| crystal | symmetry | system | method | remark | result |
|---|---|---|---|---|---|
| AlIr | Pm-3m, No. 221 | La_Al | RPBE on r2SCAN geometries | not checked against measurements | defect formation energy of dissolved La, chemical potentials fixed by bulk La and bulk Al 3.89 eV |
| AlSc | Pm-3m, No. 221 | Sb_Sc, rich limits from the elemental reference phases or the onset of spontaneous vacancy formation, neglecting secondary compound phases | optB86b-vdW on r2SCAN geometries | not checked against measurements; may not be converged with the cell's size | Sb impurity formation energy in the Sc-rich limit, referenced to bulk Sb 1.82 eV; Sb impurity formation energy in the Al-rich limit, referenced to bulk Sb 0.86 eV |
| ZrC | Fm-3m | Li on Zr's site | PBEsol on r2SCAN geometries | not checked against measurements | defect formation energy of dissolved Li, chemical potentials fixed by bulk Li and bulk Zr 6.31 eV |
| HfB2 | P6/mmm, No. 191 | Fe_B | r²SCAN | not checked against measurements; may not be converged with the cell's size | defect formation energy of dissolved Fe, chemical potentials fixed by bulk Fe and bulk B 4.34 eV |
| Mg atom dissolved interstitially in amorphous HfO2 | - | +2 charge state, Fermi level at the middle of the gap, averaged over supercells using the most stable site in each | r²SCAN | not checked against measurements; a learned potential made the glass; the glass settled further in some cells | E_sol vs. bulk Mg -2.80 eV; E_sol (ref. free Mg atom) -4.51 eV |
| MoC | P-6m2, No. 187 | Ir_Mo | PBEsol on r2SCAN geometries | not checked against measurements | defect formation energy of dissolved Ir, chemical potentials fixed by bulk Ir and bulk Mo 1.48 eV |
| Pd2Si | P-62m, No. 189 | Ru_Pd, most stable of the symmetry-inequivalent sites, chemical-potential limits from the pure elements or the onset of spontaneous vacancies, other compounds neglected | PBEsol on r2SCAN geometries | not checked against measurements | Ru impurity formation energy in the Pd-rich limit, referenced to bulk Ru 0.96 eV; Ru impurity formation energy in the Si-rich limit, referenced to bulk Ru -0.19 eV |
| Al atom dissolved interstitially in amorphous Ge2As3Se5 | - | +1 charge state, Fermi level at the middle of the gap, averaged over supercells using the most stable site in each | r²SCAN | not checked against measurements; a learned potential made the glass; the guest binds to a flaw of the glass in some cells | E_sol vs. bulk Al -1.02 eV; E_sol (ref. free Al atom) -4.61 eV |
| IrSi | Pnma, No. 62 | La_Si | PBEsol on r2SCAN geometries | not checked against measurements; may not be converged with the cell's size | defect formation energy of dissolved La, chemical potentials fixed by bulk La and bulk Si 3.24 eV |
| Nb2N | P-31m, No. 162 | Pt_N, energetically preferred site among the inequivalent ones | r²SCAN | not checked against measurements | solution energy of Pt relative to bulk Pt and N2 6.73 eV |
| an extra Si atom in amorphous Ni50Zr50 | - | relaxed from the largest voids, mean over sites | r²SCAN | not checked against measurements; a learned potential made the glass | E_sol vs. bulk Si -1.28 eV; E_sol at the saddle point of the easiest hop, referenced to bulk Si -0.48 eV |
| HfN | Fm-3m, No. 225 | Cd_N | RPBE on r2SCAN geometries | not checked against measurements | solution energy of Cd relative to bulk Cd and N2 9.59 eV |
| Al2Au | Fm-3m, No. 225 | Cu_Au, rich limits from the elemental reference phases or the onset of spontaneous vacancy formation, neglecting secondary compound phases | r²SCAN | not checked against measurements | Cu impurity formation energy in the Au-rich limit, referenced to bulk Cu 0.91 eV; Cu impurity formation energy in the Al-rich limit, referenced to bulk Cu -0.55 eV |
| Co atom dissolved interstitially in amorphous SrTiO3 | - | +1 charge state, Fermi level at the middle of the gap, averaged over supercells using the most stable site in each | PBEsol on r2SCAN geometries | not checked against measurements; a learned potential made the glass | E_sol vs. bulk Co 1.20 eV; E_sol (ref. free Co atom) -4.62 eV |
| AlTa2C | P63/mmc, No. 194 | Ir_Al | optB86b-vdW on r2SCAN geometries | not checked against measurements | defect formation energy of dissolved Ir, chemical potentials fixed by bulk Ir and bulk Al 0.31 eV |
| extra antimony atom in phosphosilicate glass with a 1:8 P-to-Si ratio | - | q = 0, ensemble mean over amorphous models, lowest-energy site in each | r²SCAN | not checked against measurements; the glass is a bond-switching model | E_sol vs. bulk Sb 2.58 eV; E_sol (ref. free Sb atom) 0.04 eV |
| Al3Ti | I4/mmm, No. 139 | I_i, energetically most favorable site, I from gaseous I2 dislodges Al and takes its place, 4 Ti and 8 Al around I, host Al moved off regular sites | r2SCAN+rVV10 on rescaled r2SCAN geometries | not checked against measurements; the lowest interstitial has a host atom off its site, which may take a high barrier to reach; a lower, broken-up form of the interstitial isn't counted | solution energy without ZPE correction 4.91 eV; E_sol incl. r2SCAN ZPE 4.93 eV |
| Ta4N3 | I4/mmm, No. 139 | Ge_i, vacancy-ordered B1 superstructure | optB86b-vdW on r2SCAN geometries | not checked against measurements | E_sol(Ge) vs. bulk Ge 4.18 eV |
| Pd atom dissolved interstitially in amorphous Ru37Ta37N26 | - | inserted into the largest voids, then relaxed, average over sites | PBEsol on r2SCAN geometries | not checked against measurements; a learned potential made the glass | E_sol vs. bulk Pd 0.62 eV |
| TaTiN2 | I41/amd, No. 141 | Nb_Ta, alloy with an ordered atomic arrangement | optB86b-vdW on r2SCAN geometries | not checked against measurements | defect formation energy of dissolved Nb, chemical potentials fixed by bulk Nb and bulk Ta 0.02 eV |
| interstitial Ag in porous organosilicate glass (SiCOH) (methyl:Si ratio 2:3) | - | q = 0, ensemble mean over amorphous models, lowest-energy site in each | PBEsol on r2SCAN geometries | not checked against measurements; the glass is a bond-switching model | E_sol vs. bulk Ag 2.89 eV; E_sol (ref. free Ag atom) -0.20 eV |
| Al3O3N with an amorphous structure | - | one Kr atom, energetically preferred site in one glass model, centered 1.05 Å from the nearest atom of the unperturbed network, closest approach Kr–Al at 2.58 Å | r2SCAN on r2SCAN+rVV10 geometries | not checked against measurements; a learned potential made the glass; bonds of the glass change | E_sol (vs. free gas, < 0 if bound) 2.43 eV |
| OsAl | Pm-3m | Br trapped at a vacancy of Al, Br next to 8 Os and 6 Al, including the vacancy's formation, Br taken from HBr with release of H2, removed Al referred to the pure element | r²SCAN | not checked against measurements | solution energy without ZPE correction 6.16 eV; E_sol (with ZPE) 6.16 eV |
| Ni atom dissolved interstitially in amorphous GeSe | - | +1 charge state, Fermi level at the middle of the gap, averaged over supercells using the most stable site in each | r2SCAN+rVV10 on r2SCAN geometries | not checked against measurements; a learned potential made the glass; charge or spin leaves the guest in some cells | E_sol vs. bulk Ni -0.24 eV; E_sol (ref. free Ni atom) -5.08 eV |